Computed values

Lu7Ni2Te2 (Imm2)
functional: DFT (r2SCAN)
unscreened plasma energy of free electrons: 2.18 eV
least unscreened plasma energy over polarisations: 0.89 eV
lowest plasmon: 15.11 eV
sunlight absorbed by an opaque piece: 51 %
daylight through a 10 nm film: 35 %
width of hyperbolic range: 0.00 eV

Ag2YZn3 (P6/mmm, #191)
functional: DFT (r2SCAN)
unscreened plasma energy of free electrons: 5.38 eV
least unscreened plasma energy over polarisations: 4.98 eV
lowest plasmon: 10.28 eV
plasmonic quality −ε1/ε2 at 633 nm: 0.85
sunlight absorbed by an opaque piece: 33 %
daylight through a 10 nm film: 43 %

Au6CuSn (C2/m, #12)
functional: DFT (r2SCAN)
unscreened plasma energy of free electrons: 5.98 eV
least unscreened plasma energy over polarisations: 5.22 eV
lowest plasmon: 11.21 eV
plasmonic quality −ε1/ε2 at 633 nm: 1.3
sunlight absorbed by an opaque piece: 25 %
daylight through a 10 nm film: 34 %

InN3Y4 (P63/mmc, #194)
functional: DFT (r2SCAN)
unscreened plasma energy of free electrons: 3.63 eV
least unscreened plasma energy over polarisations: 0.87 eV
lowest plasmon: 12.91 eV
sunlight absorbed by an opaque piece: 54 %
daylight through a 10 nm film: 56 %
width of hyperbolic range: 0.54 eV

Sc3CuAl3Sn2 (P-62m)
functional: DFT (r2SCAN)
unscreened plasma energy of free electrons: 3.69 eV
least unscreened plasma energy over polarisations: 3.26 eV
lowest plasmon: 14.77 eV
plasmonic quality −ε1/ε2 at 633 nm: 0.01
sunlight absorbed by an opaque piece: 46 %
daylight through a 10 nm film: 23 %

MnRhGe (P63/mmc)
functional: DFT (r2SCAN)
unscreened plasma energy of free electrons: 6.00 eV
least unscreened plasma energy over polarisations: 5.82 eV
lowest plasmon: 19.89 eV
plasmonic quality −ε1/ε2 at 633 nm: 0.04
sunlight absorbed by an opaque piece: 43 %
daylight through a 10 nm film: 30 %

Y5In2Si (Pbam)
functional: DFT (r2SCAN)
unscreened plasma energy of free electrons: 1.82 eV
least unscreened plasma energy over polarisations: 1.51 eV
lowest plasmon: 13.07 eV
plasmonic quality −ε1/ε2 at 633 nm: 0.14
sunlight absorbed by an opaque piece: 47 %
daylight through a 10 nm film: 35 %

AuNd2P3 (Pnma, #62)
functional: DFT (r2SCAN)
unscreened plasma energy of free electrons: 1.39 eV
least unscreened plasma energy over polarisations: 0.98 eV
lowest plasmon: 16.21 eV
sunlight absorbed by an opaque piece: 55 %
daylight through a 10 nm film: 26 %
width of hyperbolic range: 0.00 eV

LaYAg2 (P4/mmm)
functional: DFT (r2SCAN)
unscreened plasma energy of free electrons: 4.54 eV
least unscreened plasma energy over polarisations: 4.35 eV
lowest plasmon: 11.14 eV
plasmonic quality −ε1/ε2 at 633 nm: 0.44
sunlight absorbed by an opaque piece: 41 %
daylight through a 10 nm film: 43 %

BaHf2CuAs4 (Cmcm)
functional: DFT (r2SCAN)
unscreened plasma energy of free electrons: 2.68 eV
least unscreened plasma energy over polarisations: 1.95 eV
lowest plasmon: 14.03 eV
sunlight absorbed by an opaque piece: 56 %
daylight through a 10 nm film: 31 %
width of hyperbolic range: 0.00 eV

RuSi (P21/c, #14)
functional: DFT (r2SCAN)
unscreened plasma energy of free electrons: 3.24 eV
least unscreened plasma energy over polarisations: 2.28 eV
sunlight absorbed by an opaque piece: 52 %
daylight through a 10 nm film: 25 %
mean interband ε2 from 800 to 2500 nm: 20

AgNiY4 (F-43m, #216)
functional: DFT (r2SCAN)
unscreened plasma energy of free electrons: 1.05 eV
lowest plasmon: 12.30 eV
sunlight absorbed by an opaque piece: 42 %
daylight through a 10 nm film: 21 %
mean interband ε2 from 800 to 2500 nm: 37

Ge2Pd6Si (P-62m, #189)
functional: DFT (r2SCAN)
unscreened plasma energy of free electrons: 4.72 eV
least unscreened plasma energy over polarisations: 4.47 eV
lowest plasmon: 15.97 eV
sunlight absorbed by an opaque piece: 44 %
daylight through a 10 nm film: 18 %
width of hyperbolic range: 0.00 eV

Sr4Mg3In (P4/mmm)
functional: DFT (r2SCAN)
unscreened plasma energy of free electrons: 4.10 eV
least unscreened plasma energy over polarisations: 3.66 eV
lowest plasmon: 9.49 eV
plasmonic quality −ε1/ε2 at 633 nm: 0.41
sunlight absorbed by an opaque piece: 35 %
daylight through a 10 nm film: 38 %

HfMo4Ta5 (P4/mmm, #123)
functional: DFT (r2SCAN)
unscreened plasma energy of free electrons: 5.73 eV
least unscreened plasma energy over polarisations: 3.96 eV
lowest plasmon: 14.52 eV
sunlight absorbed by an opaque piece: 35 %
daylight through a 10 nm film: 23 %
width of hyperbolic range: 0.00 eV

IrMgNi2 (Cmmm, #65)
functional: DFT (r2SCAN)
unscreened plasma energy of free electrons: 5.31 eV
least unscreened plasma energy over polarisations: 4.80 eV
lowest plasmon: 15.12 eV
plasmonic quality −ε1/ε2 at 633 nm: 0.54
sunlight absorbed by an opaque piece: 32 %
daylight through a 10 nm film: 25 %